| Crystal | System | Theory | Remark | Segregation energy from a substitutional site in bulk NiAl (negative if bound) [eV] |
|---|---|---|---|---|
| Cu substituting for Al at the Σ5 (310)[001] symmetric tilt grain boundary in NiAl with the CsCl structure | substituting on the most compressed Al site, one solute atom per 0.78 nm² | r2SCAN meta-GGA | not checked against measurements | 0.17 |